Calculated properties

Compound; Space group; System; Theory; Remark; Result
rock-salt lanthanum monoantimonide; -; neutral vacancy on the antimony sublattice, cell size N_atoms = 32; LDA; -; density of states within about 0.4 eV of the Fermi level 0.321 states/eV per atom
ordered Sn0.5Ge0.5Se; P21/m; 2D sheet, 2-layer; rev-vdW-DF2; doubtful; cleavage energy 0.4 J/m2
IrCuAl2; Cmme; -; PBE; -; volume 14 Å³/atom
Ti2AgCu; P4mm; scandium at the titanium position (next to 2 Ag, 4 Cu and 8 Ti), on 1 of 16 sublattice sites; SevenNet-l3i5 (machine-learned potential); -; substitution energy 0.1 eV